| Crystal | Symmetry | Case | experiment | Theory | Result |
|---|---|---|---|---|---|
| Cu2S | P4212 | - | Cu2S (P21/c): formation enthalpy = -19 kcal/mol (crystalline, from alpha sulfur) | r2SCAN+rVV10 | ΔHf -0.17 eV per atom |
| hexagonal Ga3Hf2LiZr3 | P63/mcm | - | - | DFT-r2SCAN | net magnetic moment μ 0.00 μB per atom |
| hexagonal AsKZn | P63/mmc | - | - | DFT-HSE06 | calculated Eg 1.24 eV |
| Rh2TiSn | Fm-3m | - | - | DFT-r2SCAN | maximum magnetic moment on an individual atom 0.35 Bohr magnetons; μ_0M_s 0.18 T; magnitude of the spin polarisation P at the Fermi energy 2 %; FM stabilisation energy against the most favourable competing order 3 meV per magnetic atom |
| orthorhombic CsF6Mn2 | Imma | transition: Curie | - | r2SCAN+U fit to orders, mean field | mean-field TC from exchange constants fitted to the energies of magnetic configurations 306 K |
| trigonal CsK2P | P-3m1 | - | - | DFT-r2SCAN | density 2.61 g/cm^3; E_hull (compound itself excluded from the hull) 1 meV atom⁻¹; cohesive energy 1.78 eV per atom |
| monoclinic CrFO4S | C2/c | - | - | a learned potential, harmonic, on a structure that the potential relaxed and DFT didn't | MLIP-predicted lowest ω_opt(Γ) (< 0 if imaginary) 100 cm^-1; highest Γ-point phonon frequency without LO-TO splitting (machine-learning potential) 1225 cm^-1; lowest cell-doubling zone-boundary phonon frequency (MLIP, imaginary modes shown as negative) 73 cm^-1; wavenumber of the largest imaginary mode from a machine-learned force field (written as negative, 0 if absent) 0 cm^-1; upper limit of the phonon spectrum predicted by an ML potential 1277 cm^-1; MLIP-predicted mean phonon wavenumber 510 cm^-1 |
| rhombohedral mercury(II) orthoborate | R-3c | - | - | DFT-r2SCAN | net magnetic moment μ 0.00 μB per atom |